Computed values

formula  system  method  remark  thermochemical threshold energy at 0 K [eV]
gas-phase reaction e + Pb(OH)2 → OH⁺ + Pb(OH) + 2e  -  ωB97M-V//ωB97X-D3(BJ)  not checked against measurements  16.34
gas-phase ion-pair formation e⁻ + AuMe(PF3) → AuMe⁺ + PF3⁻ + e⁻  -  ωB97M-V//ωB97X-D3(BJ)  not checked against measurements  11.00
dissociative attachment process e + SiOF(OH) → O⁻ + SiF(OH) in the gas phase  -  ωB97M-V//ωB97X-D3(BJ)  not checked against measurements  3.88
the gas-phase dissociative electron attachment e⁻ + Ir(MeCp)(CO)2 → Ir(CO)2⁻ + MeCp  -  ωB97M-V//ωB97X-D3(BJ)  not checked against measurements; far from the other functionals  2.37
the gas-phase ion-pair formation e⁻ + Mg(NHMe)2 → Mg(NHMe)⁻ + NHMe⁺ (rearranged) + e⁻  -  r2SCAN-D4//ωB97X-D3(BJ)  not checked against measurements  8.10
process WS(g) + e⁻ → W(g) + S⁺(g) + 2e⁻  -  r2SCAN-D4//ωB97X-D3(BJ)  not checked against measurements; includes a large, rough spin-orbit shift; a ground state's spin is unsure  15.10
non-resonant production of the Cr⁺/O⁻ ion pair by electron impact on gaseous CrO  -  CCSD(T)//ωB97X-D3(BJ)  not checked against measurements; some of this molecule's thresholds have a large triples correction  9.97
electron-induced ion-pair dissociation of gaseous Ni(CO)2 into CO⁺ and Ni(CO)⁻  -  PBE0-D3(BJ)//ωB97X-D3(BJ)  not checked against measurements  15.30
gas-phase dissociative electron attachment e⁻ + La(OMe)2 → La(OMe) + OCH3⁻  -  CCSD(T)//ωB97X-D3(BJ)  not checked against measurements  3.02
gas-phase ion-pair formation e⁻ + SnCl2(py) → SnCl2⁻ + pyridine⁺ + e⁻  py: pyridine  r2SCAN-D4//ωB97X-D3(BJ)  not checked against measurements  8.20
gas-phase dissociative electron attachment e⁻ + GeHMeCl2 → GeMeCl2 + H⁻  -  B2GP-PLYP-D3(BJ)//ωB97X-D3(BJ)  not checked against measurements  2.84
electron-impact fragmentation of BH3 gas into the cation BH2⁺ and the atomic anion H⁻  -  CCSD(T)//ωB97X-D3(BJ)  not checked against measurements  11.97
dissociative electron ionization of gaseous InH3(AsH3) to InH3⁺ (as an ion–neutral complex), AsH3 and 2 electrons  -  ωB97M-V//ωB97X-D3(BJ)  not checked against measurements  9.94
electron attachment to an isolated Al(SiH3)3 molecule with dissociation into neutral Al(SiH3)2 and the SiH3⁻ anion  -  CCSD(T)//ωB97X-D3(BJ)  not checked against measurements  1.51
gas-phase dissociative ionization e⁻ + benzotriazole → C6H4N3 (SMILES c1ccc2c(c1)[N]N=N2) + H⁺ + 2 e⁻  -  r2SCAN-D4//ωB97X-D3(BJ)  -  17.93
the gas-phase ion-pair formation e⁻ + VI4 → VI3⁺ + I⁻ + e⁻  -  ωB97M-V//ωB97X-D3(BJ)  not checked against measurements  7.25
gas-phase dissociative ionization e⁻ + TaCl2(OEt) → TaCl(OEt) + Cl⁺ + 2 e⁻  -  CCSD(T)//ωB97X-D3(BJ)  not checked against measurements; a ground state's spin is unsure  17.64
dissociative ionization of gas-phase GaF2I by electron impact to give GaF2⁺ + I + 2e⁻  -  B2GP-PLYP-D3(BJ)//ωB97X-D3(BJ)  not checked against measurements  12.20
gas-phase dissociative ionization e⁻ + iPrNH2 → CH3CH(CH2)NH2 + H⁺ + 2 e⁻  parent molecule: isopropylamine  PBE0-D3(BJ)//ωB97X-D3(BJ)  -  17.81
gas-phase dissociative ionization e⁻ + Rh(thd)(CO) → Rh(CO)⁺ + thd + 2 e⁻  thd: 2,2,6,6-tetramethyl-3,5-heptanedionato  B2GP-PLYP-D3(BJ)//ωB97X-D3(BJ)  not checked against measurements  11.59
the gas-phase ion-pair formation e⁻ + MnBr(CO)3 → Mn(CO)3⁺ + Br⁻ + e⁻  -  B2GP-PLYP-D3(BJ)//ωB97X-D3(BJ)  not checked against measurements  7.62
process SiH2FBr(g) + e⁻ → SiH2Br(g) + F⁺(g) + 2e⁻  -  B2GP-PLYP-D3(BJ)//ωB97X-D3(BJ)  not checked against measurements  23.83
neutral loss of NH2 on electron ionization of gaseous SnCl2(NH2)2 (products: SnCl2(NH2)⁺ + NH2 + 2 e⁻)  -  B2GP-PLYP-D3(BJ)//ωB97X-D3(BJ)  not checked against measurements  11.00
gas-phase formation of a rearranged OAc⁺ ion via e⁻ + Ir(OAc)3 → Ir(OAc)2 + OAc⁺ + 2e⁻  -  r2SCAN-D4//ωB97X-D3(BJ)  not checked against measurements  11.27